Calculated properties

crystal	symmetry	case	theory	remark	fault energy [mJ/m²]
SiC	P63mc	inversion domain boundary of Holt's type on (10-10), after sliding sideways from the ideal structure	LDA on r²SCAN geometries	not checked against measurements	1928
AlN	P6$_3$mc, #186	(0001) I2 intrinsic stacking fault, p = 2×10²⁰ cm⁻³	HSE06 on r²SCAN geometries	not checked against measurements	229